Computed values

At the transition-state theory on rev-vdW-DF2//r²SCAN+rVV10 level, the reaction [C5H14NSi]* + Hf(OtBu)4 → OtBu* + [C5H14NSi]Hf(OtBu)3* (Hf(OtBu)4 = tetrakis(tert-butoxo)hafnium) at a full inhibitor layer of (dimethylamino)trimethylsilane (bound by SiMe3(NMe2) → SiC5H14N* + ½ H2; 1.9 per nm²) on clean Ru(0001) (A = 1.57 nm², P = 10 Pa) (remark: not checked against measurements; a structure isn't fully relaxed; from a constrained structure, not a true saddle; the final products' energy is unknown; with estimated vibrations) shows a log10 of the net rate per site in s⁻¹ at 150 °C, for this reaction in the absence of competing ones of -32.4, a log10 of the net rate per site in s⁻¹ at 250 °C, for this reaction in the absence of competing ones of -27.3 and a log10 of the net rate per site in s⁻¹ at 350 °C, for this reaction in the absence of competing ones of -23.7. At the transition-state theory on r²SCAN+rVV10 level, the reaction MoCl5 → MoCl4* + Cl* at a full inhibitor layer of 1,2,4-triazole (bound by triazole + OH* → C2H2N3* + H2O; 2.7 per nm²) on amorphous Al2O3 with 7.2 OH/nm² (A = 1.11 nm², P = 10 Pa) (remark: not checked against measurements; from a constrained structure, not a true saddle; one patch of a glass that a learned potential made; the product can fall back, so it assumes a further step that takes 1 s; the slab has a lower form; the top may be a constrained point on the way into the layer; with estimated vibrations) shows a log10 of the net rate per site in s⁻¹ at 250 °C, for this reaction in the absence of competing ones of -1.5, a log10 of the net rate per site in s⁻¹ at 400 °C, for this reaction in the absence of competing ones of -2.2 and a log10 of the net rate per site in s⁻¹ at 550 °C, for this reaction in the absence of competing ones of -4.2. According to transition-state theory on r²SCAN+rVV10, the reaction HfCl4 → HfCl4* (between the inhibitors) at a full inhibitor layer of acetylacetone (enol) (bound by Hacac → C5H7O2* + ½ H2; 3.4 per nm²), less one molecule per cell, on clean (100)-oriented TiN surface (A = 1.78 nm², P = 10 Pa) (remark: not checked against measurements; from a constrained structure, not a true saddle; the top may be a constrained point on the way into the layer; with estimated vibrations) has a log10 of the net rate per site in s⁻¹ at 150 °C, for this reaction in the absence of competing ones of 4.2, a log10 of the net rate per site in s⁻¹ at 250 °C, for this reaction in the absence of competing ones of 4.1 and a log10 of the net rate per site in s⁻¹ at 350 °C, for this reaction in the absence of competing ones of 4.0. At the transition-state theory on r²SCAN+rVV10 level, the reaction Hf(NMe2)4 → Hf(NMe2)3* + NMe2* (Hf(NMe2)4 = tetrakis(dimethylamido)hafnium) at a full inhibitor layer of butylamine (bound by BuNH2 → C4H10N* + ½ H2; 6.1 per nm²), less one molecule per cell, on bare Cu(111) (1.48 nm² cell, gas at 10 Pa) (remark: not checked against measurements; a surface atom is drawn up, over an unknown barrier; from a constrained structure, not a true saddle; the final products' energy is unknown; the inhibitors move aside, over an unknown barrier; with estimated vibrations) shows a log10 of the net rate per site in s⁻¹ at 150 °C, for this reaction in the absence of competing ones of -46.7, a log10 of the net rate per site in s⁻¹ at 250 °C, for this reaction in the absence of competing ones of -38.8 and a log10 of the net rate per site in s⁻¹ at 350 °C, for this reaction in the absence of competing ones of -33.4. According to transition-state theory on r²SCAN+rVV10, the reaction Ru(chd)(CO)3 → Ru(chd)(CO)2* + CO* (with further changes of bonds; Ru(chd)(CO)3 = tricarbonyl(1,3-cyclohexadiene)ruthenium) on clean (001) surface of C54-TiSi2 (A = 1.57 nm², P = 10 Pa) (remark: this method missed its lab check on sticking probabilities; includes a rearrangement of the surface; other bonds change too; the adsorbed molecule has a nearly broken bond; the slab has a lower form; with estimated vibrations) has a log10 of the net rate per site in s⁻¹ at 150 °C, for this reaction in the absence of competing ones of 4.0, a log10 of the net rate per site in s⁻¹ at 250 °C, for this reaction in the absence of competing ones of 4.1, a log10 of the net rate per site in s⁻¹ at 350 °C, for this reaction in the absence of competing ones of 4.0 and a log10 of the net rate per site in s⁻¹ at 450 °C, for this reaction in the absence of competing ones of 4.0. According to transition-state theory on r²SCAN+rVV10, the reaction AlEt3 → C6H14Al* + H* (by C-H scission; AlEt3 = triethylaluminium) at a full inhibitor layer of (dimethylamino)trimethylsilane (bound by SiMe3(NMe2) → SiC5H14N* + ½ H2; 2.0 per nm²) on clean W(110) (A = 1.48 nm², P = 10 Pa) (remark: not checked against measurements; assumes that the H is carried off; from a constrained structure, not a true saddle; the top may be a constrained point on the way into the layer; with estimated vibrations) has a log10 of the net rate per site in s⁻¹ at 150 °C, for this reaction in the absence of competing ones of -4.6, a log10 of the net rate per site in s⁻¹ at 250 °C, for this reaction in the absence of competing ones of -4.0 and a log10 of the net rate per site in s⁻¹ at 350 °C, for this reaction in the absence of competing ones of -3.6. At the transition-state theory on optB88-vdW//r²SCAN+rVV10 level, the reaction O-H* + HfCp2Me2 → O-Hf(C5H5)2Me* + CH4 (HfCp2Me2 = bis(cyclopentadienyl)dimethylhafnium) at a full inhibitor layer of butylphosphonic acid (bound by BuPO3H2 + OH* → PC4H10O3* + H2O; 3.4 per nm²) on amorphous SiO2 with 4.1 OH/nm² (A = 1.45 nm², P = 10 Pa) (remark: not checked against measurements; from a constrained structure, not a true saddle; one patch of a glass that a learned potential made; the final products' energy is unknown; the slab has a lower form; with estimated vibrations) shows a log10 of the net rate per site in s⁻¹ at 150 °C, for this reaction in the absence of competing ones of -30.1, a log10 of the net rate per site in s⁻¹ at 250 °C, for this reaction in the absence of competing ones of -24.7 and a log10 of the net rate per site in s⁻¹ at 350 °C, for this reaction in the absence of competing ones of -21.1. At the transition-state theory on r²SCAN+rVV10 level, the reaction [C5H7O2]* + Ru(PhEt)(Et-chd) → [C5H7O2]Ru(PhEt)* + Et-chd (Ru(PhEt)(Et-chd) = (1-ethyl-1,4-cyclohexadiene)(ethylbenzene)ruthenium) at a full inhibitor layer of acetylacetone (enol) (bound by Hacac + NH2* → C5H7O2* + NH3; 3.4 per nm²) on amorphous Si3N4 with 4.3 NH2 and 4.3 NH per nm² (1.16 nm² cell, gas at 10 Pa) (remark: not checked against measurements; crowded by its periodic images; from a constrained structure, not a true saddle; its edge-sharing tetrahedra may be unusually reactive; one patch of a glass that a learned potential made; the products lie above the transition state; the slab has a lower form; with estimated vibrations) shows a log10 of the net rate per site in s⁻¹ at 150 °C, for this reaction in the absence of competing ones of -25.4, a log10 of the net rate per site in s⁻¹ at 250 °C, for this reaction in the absence of competing ones of -20.5 and a log10 of the net rate per site in s⁻¹ at 350 °C, for this reaction in the absence of competing ones of -17.2. According to transition-state theory on ωB97M-V//r²SCAN+rVV10, the reaction O-H* + Hf(NMe2)4 → O-Hf(NMe2)3* + HNMe2 (Hf(NMe2)4 = tetrakis(dimethylamido)hafnium) at a full inhibitor layer of butylphosphonic acid (bound by BuPO3H2 + OH* → PC4H10O3* + H2O; 3.3 per nm²), less one molecule per cell, on amorphous HfO2 with 6.7 OH/nm² (A = 1.19 nm², P = 10 Pa) (remark: not checked against measurements; one patch of a glass that a learned potential made; other bonds change too; with estimated vibrations) has a log10 of the net rate per site in s⁻¹ at 150 °C, for this reaction in the absence of competing ones of 4.1, a log10 of the net rate per site in s⁻¹ at 250 °C, for this reaction in the absence of competing ones of 3.5 and a log10 of the net rate per site in s⁻¹ at 350 °C, for this reaction in the absence of competing ones of 2.0. At the transition-state theory on rev-vdW-DF2//r²SCAN+rVV10 level, the reaction Si(nPr)(OMe)3 → Si(nPr)(OMe)2* + OMe* (Si(nPr)(OMe)3 = trimethoxy(propyl)silane) on clean Pt(111) (A = 1.07 nm², P = 10 Pa) (remark: this method missed its lab check on sticking probabilities; its electronic state is in doubt; the product can fall back, so it assumes a further step that takes 1 s) shows a log10 of the net rate per site in s⁻¹ at 150 °C, for this reaction in the absence of competing ones of -11.9, a log10 of the net rate per site in s⁻¹ at 250 °C, for this reaction in the absence of competing ones of -12.8, a log10 of the net rate per site in s⁻¹ at 350 °C, for this reaction in the absence of competing ones of -13.4 and a log10 of the net rate per site in s⁻¹ at 450 °C, for this reaction in the absence of competing ones of -13.8. At the transition-state theory on r²SCAN+rVV10 level, the reaction MoO2Cl2 → MoO2Cl* + Cl* at a full inhibitor layer of pyrrole (bound by pyrrole → C4H4N* + ½ H2; 4.6 per nm²) on bare Mo(110) (1.54 nm² cell, gas at 10 Pa) (remark: not checked against measurements; from a constrained structure, not a true saddle; other bonds change too; the adsorbed precursor is ionized, so this holds only at about one per cell; the inhibitors move aside, over an unknown barrier; the product can fall back, so it assumes a further step that takes 1 s; the top may be a constrained point on the way into the layer; with estimated vibrations) shows a log10 of the net rate per site in s⁻¹ at 250 °C, for this reaction in the absence of competing ones of -1.9, a log10 of the net rate per site in s⁻¹ at 400 °C, for this reaction in the absence of competing ones of -4.7 and a log10 of the net rate per site in s⁻¹ at 550 °C, for this reaction in the absence of competing ones of -6.4. According to transition-state theory on rev-vdW-DF2//r²SCAN+rVV10, the reaction Ru(dmbd)(CO)3 → Ru(dmbd)(CO)2* + CO (Ru(dmbd)(CO)3 = tricarbonyl(2,3-dimethylbutadiene)ruthenium) on amorphous TiO2 with 4.1 OH/nm² (A = 1.46 nm², P = 10 Pa) (remark: this method missed its lab check on sticking probabilities; one patch of a glass that a learned potential made; with estimated vibrations) has a log10 of the net rate per site in s⁻¹ at 150 °C, for this reaction in the absence of competing ones of -12.8, a log10 of the net rate per site in s⁻¹ at 250 °C, for this reaction in the absence of competing ones of -10.6, a log10 of the net rate per site in s⁻¹ at 350 °C, for this reaction in the absence of competing ones of -9.0 and a log10 of the net rate per site in s⁻¹ at 450 °C, for this reaction in the absence of competing ones of -7.9. According to transition-state theory on optB88-vdW//r²SCAN+rVV10, the reaction O-H* + Ru(acac)2(CO)2 → O-Ru(acac)(CO)2* + Hacac (Ru(acac)2(CO)2 = bis(acetylacetonato)dicarbonylruthenium) on amorphous MoO3 slab with a surface OH density of 4.1 per nm², modeling the native oxide on molybdenum (A = 1.46 nm², P = 10 Pa) (remark: r2SCAN+rVV10 missed its lab check on sticking probabilities; an upper limit; from a constrained structure, not a true saddle; one patch of a glass that a learned potential made; with estimated vibrations) has a log10 of the net rate per site in s⁻¹ at 150 °C, for this reaction in the absence of competing ones of 2.3, a log10 of the net rate per site in s⁻¹ at 250 °C, for this reaction in the absence of competing ones of 1.0, a log10 of the net rate per site in s⁻¹ at 350 °C, for this reaction in the absence of competing ones of 0.1 and a log10 of the net rate per site in s⁻¹ at 450 °C, for this reaction in the absence of competing ones of -0.6. According to transition-state theory on HSE06-D3(BJ)//r²SCAN+rVV10, the reaction Si-H* + PCl3 → Si-Cl* + PHCl2 on H-terminated Si(100)-(2×1), one H per surface dimer atom (A = 1.18 nm², P = 10 Pa) (remark: r2SCAN+rVV10 missed its lab check on sticking probabilities) has a log10 of the net rate per site in s⁻¹ at 150 °C, for this reaction in the absence of competing ones of -10.5, a log10 of the net rate per site in s⁻¹ at 250 °C, for this reaction in the absence of competing ones of -8.4, a log10 of the net rate per site in s⁻¹ at 350 °C, for this reaction in the absence of competing ones of -6.9 and a log10 of the net rate per site in s⁻¹ at 450 °C, for this reaction in the absence of competing ones of -5.8. At the transition-state theory on r²SCAN+rVV10 level, the reaction O-H* + Ru(tmm)(CO)3 → O-Ru(CO)3(tmm·H)* (Ru(tmm)(CO)3 = tricarbonyl(trimethylenemethane)ruthenium) at a full inhibitor layer of butanethiol (bound by BuSH + OH* → C4H9S* + H2O; 3.8 per nm²), less one molecule per cell, on non-crystalline RuO2 skin on Ru(0001) carrying 3.8 OH groups per nm² (native oxide of ruthenium, modelled) (A = 1.57 nm², P = 10 Pa) (remark: not checked against measurements; a higher saddle may lie on the way; an unconfirmed saddle; its electronic state is in doubt; one patch of a glass that a learned potential made; the product can fall back, so it assumes a further step that takes 1 s; the reference layer relaxed to a lower form; with estimated vibrations) shows a log10 of the net rate per site in s⁻¹ at 150 °C, for this reaction in the absence of competing ones of -25.2, a log10 of the net rate per site in s⁻¹ at 250 °C, for this reaction in the absence of competing ones of -23.1 and a log10 of the net rate per site in s⁻¹ at 350 °C, for this reaction in the absence of competing ones of -21.6. According to transition-state theory on optB88-vdW//r²SCAN+rVV10, the reaction Si-H* + SiH4 → Si-SiH3* + H2 on Si0.5Ge0.5(100)-(2×1):H (1 H per dimer atom) (A = 1.22 nm², P = 10 Pa) (remark: r2SCAN+rVV10 missed its lab check on sticking probabilities; one random arrangement of the alloy; other bonds change too; with estimated vibrations) has a log10 of the net rate per site in s⁻¹ at 150 °C, for this reaction in the absence of competing ones of -20.1, a log10 of the net rate per site in s⁻¹ at 250 °C, for this reaction in the absence of competing ones of -15.8, a log10 of the net rate per site in s⁻¹ at 350 °C, for this reaction in the absence of competing ones of -12.8 and a log10 of the net rate per site in s⁻¹ at 450 °C, for this reaction in the absence of competing ones of -10.6. According to transition-state theory on optB88-vdW//r²SCAN+rVV10, the reaction aniline → C6H7N(H)* (in which the surface's O-H bond parts, with what it took from the surface in brackets) on amorphous WO3 with 4.1 OH per nm² (a model of tungsten's native oxide) (1.46 nm² cell, gas at 10 Pa) (remark: r2SCAN+rVV10 missed its lab check on sticking probabilities; no saddle was found; one patch of a glass that a learned potential made; the product can fall back, so it assumes a further step that takes 1 s) has a log10 of the net rate per site in s⁻¹ at 150 °C, for this reaction in the absence of competing ones of 2.1, a log10 of the net rate per site in s⁻¹ at 250 °C, for this reaction in the absence of competing ones of -0.9, a log10 of the net rate per site in s⁻¹ at 350 °C, for this reaction in the absence of competing ones of -3.0 and a log10 of the net rate per site in s⁻¹ at 450 °C, for this reaction in the absence of competing ones of -4.4.